Simulation summary

r2SCAN+rVV10 predicts that an isolated Mo adatom at a close-packed step edge of Pt(100) (remark: this method missed its lab check on barriers; the adatom is metastable, as it's lower once it enters or rearranges the surface; it may sink or react before it hops; a lower route may have been missed; functionals disagree on its spin) has an activation energy for step descent via the exchange mechanism, starting at the upper edge of 0.258 eV.